DFT results

Formula & Case & Functional & Remark & Free-surface segregation energy from an interstitial site in bulk Rh (negative if bound) (solute left where the cleavage finds it) [eV] \\
\hline
N located at the Σ5 (001) twist grain boundary of fcc Rh & area per solute atom of 0.72 nm² & r²SCAN & not checked against measurements & -1.74 \\